We ran r²SCAN+rVV10 on nickel monotelluride (NiTe) (R-3m) (remark: with most of the surface rearranged) and found that its elongation of the equilibrium shape is 1, its flatness of the equilibrium shape is 1.78, its share of the equilibrium shape on its main form of face is 44 %, its mean surface energy of the equilibrium shape is 0.45 J/m², its formation energy of a 5 nm particle is -0.100 eV per atom and its sphericity of the equilibrium shape is 0.86.
We ran DFT (r2SCAN) on Ba4Nb3O10 (I4/mmm) and found that its elongation of the equilibrium shape is 1, its flatness of the equilibrium shape is 2.24, its share of the equilibrium shape on its main form of face is 54 %, its mean surface energy of the equilibrium shape is 0.82 J/m², its formation energy of a 5 nm particle is -2.969 eV per atom and its sphericity of the equilibrium shape is 0.80.
We ran r²SCAN+rVV10 on BaBiBS4 (C2/m) and found that its elongation of the equilibrium shape is 1.86, its flatness of the equilibrium shape is 1.13, its share of the equilibrium shape on its main form of face is 27 %, its mean surface energy of the equilibrium shape is 0.356 J/m², its formation energy of a 5 nm particle is -1.047 eV per atom and its sphericity of the equilibrium shape is 0.86.
We ran DFT (r2SCAN) on NdScSb (I4/mmm) and found that its elongation of the equilibrium shape is 1, its flatness of the equilibrium shape is 1.215, its mean surface energy of the equilibrium shape is 0.92 J/m², its formation energy of a 5 nm particle is -0.816 eV per atom and its sphericity of the equilibrium shape is 0.92.